We ran r2SCAN on HSE06 geometries on a P dopant on a Si site (P_Si) in sinoite (disilicon dinitride oxide) (charge -2, spin 1/2, about C1 symmetry, nucleus: P with 1 O at 1.63 Å and 1 N at 1.76 Å, part of the defect and with the most spin) (remark: this charge is never the stable one; the isotropic part lacks core polarization) and found that its isotropic ³¹P hyperfine coupling constant is 421 MHz and its ³¹P dipolar HFC A_dip (A∥ = A_iso + 2A_dip) is 297 MHz.
When a defect pair of substitutional Ga and Fe at an interstitial site (Ga_Si–Fe_i) in silicon-I (charge 0, spin 3/2, about C3v symmetry, nucleus: Si with 4 Si at 2.35 to 2.36 Å, 4.58 Å from the atom with the most spin, mean of 3 alike) is calculated with r2SCAN on HSE06 geometries (remark: the isotropic part lacks core polarization), the Fermi-contact hyperfine coupling a for silicon-29 is -3.12 MHz and the anisotropic ²⁹Si hyperfine constant b (A∥ = a + 2b) is -0.41 MHz.